## slab model of the monoclinic HfO2 (-111) surface (P21/c, free-standing, 2 cation layers), exchange of one O for 2 F on both faces, 4 per face per 44 Å² cell
r2SCAN+rVV10 results
remark: not checked against measurements; it may have no barrier to the lower form; only metastable
mean Bader charge of the cations in cation layer 1, counted inward from the surface and averaged over the two faces: 2.72 e

## slab model of the orthorhombic Pbcn ZrO2 (010) surface (free-standing, 6 cation layers), hkl relative to a 5.0 Å × 5.6 Å × 5.2 Å cell, unpassivated
r2SCAN+rVV10 results
remark: not checked against measurements; the Pbcn crystal isn't quite a minimum; the film left that phase as it relaxed, and what it became depends on the search
mean Bader charge of the cations in cation layer 1, counted inward from the surface and averaged over the two faces: 2.60 e
mean Bader charge of the cations in cation layer 2, counted inward from the surface and averaged over the two faces: 2.67 e
mean Bader charge of the cations in cation layer 3, counted inward from the surface and averaged over the two faces: 2.68 e

## 6-cation-layer brookite TiO2(100) slab in vacuum, both surfaces with 1 × (2 F in place of one O) per 28 Å² cell each, indexed to a 9.2 Å × 5.4 Å × 5.1 Å cell
r2SCAN+rVV10 results
remark: not checked against measurements
mean Bader charge of the cations in cation layer 1, counted inward from the surface and averaged over the two faces: 2.33 e
mean Bader charge of the cations in cation layer 2, counted inward from the surface and averaged over the two faces: 2.35 e
mean Bader charge of the cations in cation layer 3, counted inward from the surface and averaged over the two faces: 2.35 e

## unsupported 6-cation-layer (100) slab cleaved from ferroelectric o-Hf0.5Zr0.5O2 (Pca21), polar direction c, Hf/Zr/Hf/Zr plane sequence, each surface loses 2 O per 26 Å² cell and gains 2 F per O lost
r2SCAN+rVV10 results
remark: not checked against measurements
mean cation Bader charge QB in cation layer 1 from the positively polarised surface: 2.76 e
mean cation Bader charge QB in cation layer 2 from the positively polarised surface: 2.67 e
mean cation Bader charge QB in cation layer 3 from the positively polarised surface: 2.67 e
mean cation Bader charge QB in cation layer 4 from the positively polarised surface: 2.67 e
mean cation Bader charge QB in cation layer 5 from the positively polarised surface: 2.67 e
mean cation Bader charge QB in cation layer 6 from the positively polarised surface: 2.76 e

## a free-standing (100) film of 6 cation layers cut from β (C2/m) Ga2O3, indexed on a 12.2 × 3.0 × 5.8 Å cell, 2×1 cell, with 1 × (O replaced by 2 F) on each face per 35 Å² cell
r2SCAN+rVV10 results
remark: not checked against measurements
mean Bader charge of the cations in cation layer 1, counted inward from the surface and averaged over the two faces: 1.97 e
mean Bader charge of the cations in cation layer 2, counted inward from the surface and averaged over the two faces: 1.95 e
mean Bader charge of the cations in cation layer 3, counted inward from the surface and averaged over the two faces: 1.96 e

## a free-standing (110) film of 4 cation layers cut from rutile (P42/mnm) SnO2, in-plane lattice relaxed, with areas as cut, bare
r2SCAN+rVV10 results
remark: not checked against measurements
mean Bader charge of the cations in cation layer 1, counted inward from the surface and averaged over the two faces: 2.52 e
mean Bader charge of the cations in cation layer 2, counted inward from the surface and averaged over the two faces: 2.60 e

## freestanding (-201)-oriented film of θ-phase Al2O3 (C2/m, 10 cation layers thick), hkl relative to a 11.8 Å × 2.9 Å × 5.6 Å cell, unpassivated
r2SCAN+rVV10 results
remark: not checked against measurements
mean Bader charge of the cations in cation layer 1, counted inward from the surface and averaged over the two faces: 2.49 e
mean Bader charge of the cations in cation layer 2, counted inward from the surface and averaged over the two faces: 2.50 e
mean Bader charge of the cations in cation layer 3, counted inward from the surface and averaged over the two faces: 2.50 e
mean Bader charge of the cations in cation layer 4, counted inward from the surface and averaged over the two faces: 2.50 e
mean Bader charge of the cations in cation layer 5, counted inward from the surface and averaged over the two faces: 2.50 e

## (11-20) slab in vacuum with 10 cation layers cleaved from bulk wurtzite GaN (space group P6_3mc), clean surface
r2SCAN+rVV10 results
remark: not checked against measurements
mean Bader charge of the cations in cation layer 1, counted inward from the surface and averaged over the two faces: 1.52 e
mean Bader charge of the cations in cation layer 2, counted inward from the surface and averaged over the two faces: 1.62 e
mean Bader charge of the cations in cation layer 3, counted inward from the surface and averaged over the two faces: 1.61 e
mean Bader charge of the cations in cation layer 4, counted inward from the surface and averaged over the two faces: 1.62 e
mean Bader charge of the cations in cation layer 5, counted inward from the surface and averaged over the two faces: 1.62 e

## free-standing (0001) film of 4 cation layers cut from hexagonal (P-3m1) La2O3, 7 H2O adsorbed per side per 53 Å², (2×2) surface unit cell, indices of the 3.9 × 3.9 × 6.1 Å bulk cell
r2SCAN+rVV10 results
remark: not checked against measurements; the film left that phase as it relaxed, and what it became depends on the search; the phase may yet survive in DFT
mean Bader charge of the cations in cation layer 1, counted inward from the surface and averaged over the two faces: 2.17 e
mean Bader charge of the cations in cation layer 2, counted inward from the surface and averaged over the two faces: 2.11 e

## (11-20) slab in vacuum with 7 cation layers cleaved from bulk wurtzite AlN (space group P6_3mc), clean surface
r2SCAN+rVV10 results
remark: not checked against measurements
mean Bader charge of the cations in cation layer 1, counted inward from the surface and averaged over the two faces: 2.35 e
mean Bader charge of the cations in cation layer 2, counted inward from the surface and averaged over the two faces: 2.42 e
mean Bader charge of the cations in cation layer 3, counted inward from the surface and averaged over the two faces: 2.41 e
mean Bader charge of the cations in cation layer 4, counted inward from the surface and averaged over the two faces: 2.42 e